{"formula": "ScS2CN", "sg": "P21/m, No. 11", "xc": "r2SCAN, of the electrons alone, at long wavelengths", "birefringence Δn": 0.291, "optical refractive index": 2.109}